Computed values

crystal & space group & method & result \\
\hline
La₂Rh₂Cu & Immm & r²SCAN & field gradient Vzz (Cu) 7.38 ×10²¹ V/m²; field gradient's asymmetry (Cu) 0.40; quadrupole coupling size (Cu) 39.3 MHz; highest NQR line (Cu) 20.2 MHz \\
Y₃Hf₃Rh₉Si₂ & P-62m & r²SCAN & field gradient Vzz (Y) 2.64 ×10²¹ V/m²; field gradient's asymmetry (Y) 0.56; field gradient Vzz (Hf) -8.45 ×10²¹ V/m²; field gradient's asymmetry (Hf) 0.78; quadrupole coupling size (Hf) 689 MHz; highest NQR line (Hf) 138 MHz \\
MgSb3 & Cmcm & r²SCAN+rVV10 & field gradient Vzz (Mg) -0.67 ×10²¹ V/m²; field gradient's asymmetry (Mg) 0.48; quadrupole coupling size (Mg) 3.20 MHz; highest NQR line (Mg) 0.923 MHz \\
C₂H₈NBr & P2₁/m & r²SCAN+rVV10 & field gradient Vzz (N) 1.58 ×10²¹ V/m²; field gradient's asymmetry (N) 0.13; quadrupole coupling size (N) 0.782 MHz; highest NQR line (N) 0.612 MHz; field gradient Vzz (Br) -6.01 ×10²¹ V/m²; field gradient's asymmetry (Br) 0.50 \\
BaMg₂ZnSi & I4mm & r²SCAN & field gradient Vzz (Ba) 8.87 ×10²¹ V/m²; field gradient's asymmetry (Ba) 0.00; quadrupole coupling size (Ba) 50.6 MHz; highest NQR line (Ba) 25.3 MHz; field gradient Vzz (Mg) 1.00 ×10²¹ V/m²; field gradient's asymmetry (Mg) 0.29 \\
Ba₂Ga₄SnGe₃ & P-4m2 & r²SCAN & field gradient Vzz (Ba) 0.11 ×10²¹ V/m²; field gradient's asymmetry (Ba) 0.96; quadrupole coupling size (Ba) 0.629 MHz; highest NQR line (Ba) 0.360 MHz; field gradient Vzz (Sn) -17.3 ×10²¹ V/m²; field gradient's asymmetry (Sn) 0.00 \\
Ba₂PdGaAl₆ & R-3m & r²SCAN & field gradient Vzz (Al) -2.77 ×10²¹ V/m²; field gradient's asymmetry (Al) 0.11; quadrupole coupling size (Al) 9.83 MHz; highest NQR line (Al) 2.94 MHz \\
Fe2Pd3Pt2 & C2/m & r²SCAN & field gradient Vzz (Fe) -1.83 ×10²¹ V/m²; field gradient's asymmetry (Fe) 0.66 \\